Q: What does vdW-DF3-opt1 give for Ta2W3C5 (space group Amm2, No. 38) (remark: doubtful: it includes the strain energy of another functional's geometry)?
A: The formation energy per atom is -0.25 eV/atom.

Task: estimate the optB86b-vdW result for Sr2Ni3 (space group Immm, No. 71) (remark: doubtful: it includes the strain energy of another functional's geometry).
Answer: formation energy per atom -0.05 eV/atom

Q: What does RPA@PBEsol give for Ni2PtPd (space group P4/mmm, No. 123) (remark: doubtful: it includes the strain energy of another functional's geometry)?
A: The formation energy per atom is -0.09 eV/atom.

Task: estimate the PET-MAD-S 1.6 (machine-learned potential) result for TlPbGaCl6 (space group P3, No. 143).
Answer: formation energy per atom -1.32 eV/atom

Q: What does r²SCAN+rVV10 give for Al4SnSb2Te (space group I-42m) (remark: doubtful: it includes the strain energy of another functional's geometry)?
A: The formation energy per atom is -0.18 eV/atom.

Q: What does r²SCAN+rVV10+SOC give for CsPb2F5 (space group I4/mmm, No. 139)?
A: The formation energy per atom is -2.59 eV/atom.

Q: What does r²SCAN give for Y2MgAl (space group P4/mmm)?
A: The formation energy per atom is -0.32 eV/atom.

Task: estimate the GGA-PBEsol result for SiTiN2O (space group I4mm).
Answer: formation energy per atom -1.62 eV/atom

Q: What does MS0 give for ZrMo3S4Se2Te2 (space group P1, No. 1) (remark: doubtful: it includes the strain energy of another functional's geometry)?
A: The formation energy per atom is -0.71 eV/atom.

Q: What does MS-B86bl give for GeO2 (germanium(IV) oxide) (space group Pnma, No. 62)?
A: The formation energy per atom is -1.49 eV/atom.
When GeO2 (hexagonal, P3121) is measured, the formation enthalpy is -557.82 kJ/mol (298 K).

Q: What does SCAN give for Zn2SO (space group Pm, No. 6) (remark: doubtful: it includes the strain energy of another functional's geometry)?
A: The formation energy per atom is -1.22 eV/atom.

Q: What does MACE-MPA-0 (machine-learned potential) give for YSc2 (space group R-3m, No. 166)?
A: The formation energy per atom is 0.05 eV/atom.

Q: What does TM give for InTlAl3Sb5 (space group Imm2, No. 44) (remark: doubtful: it includes the strain energy of another functional's geometry)?
A: The formation energy per atom is 0.04 eV/atom.

Q: What does HSE give for K2HgSiSSe3 (space group Cm)?
A: The formation energy per atom is -0.84 eV/atom.

Q: What does MACE-MPA-0+D3(BJ) (machine-learned potential) give for NaAlPb2O6 (space group R3, No. 146)?
A: The formation energy per atom is -1.72 eV/atom.

Task: estimate the HSE result for Cs2NaLuI6 (space group Fm-3m, No. 225).
Answer: formation energy per atom -1.67 eV/atom

Task: estimate the LDA result for ordered PbS0.5Se0.25Te0.25 (space group P4mm, No. 99).
Answer: formation energy per atom -0.48 eV/atom

Task: estimate the GGA-PBEsol result for BaSrAl2Ga2O8 (space group P-3).
Answer: formation energy per atom -2.68 eV/atom

Q: What does LDA+SOC give for Fr2Se2S (space group Cmc21, No. 36) (remark: doubtful: it includes the strain energy of another functional's geometry)?
A: The formation energy per atom is -0.76 eV/atom.

Q: What does HSE give for Al4AsO3 (space group I4/mmm)?
A: The formation energy per atom is -0.87 eV/atom.

Task: estimate the PET-OMAD-S (machine-learned potential) result for PtAu3 (space group Pmm2, No. 25).
Answer: formation energy per atom 0.05 eV/atom

Q: What does LDA give for Hf2SiPTe2 (space group P-4m2) (remark: doubtful: it includes the strain energy of another functional's geometry)?
A: The formation energy per atom is -0.87 eV/atom.

Q: What does HSE give for Sr2TeF2 (space group I4/mmm, No. 139) (remark: doubtful: it includes the strain energy of another functional's geometry)?
A: The formation energy per atom is -3.21 eV/atom.

Q: What does LDA give for HgZn5S3Te3 (space group P3m1, No. 156) (remark: doubtful: it includes the strain energy of another functional's geometry)?
A: The formation energy per atom is -0.46 eV/atom.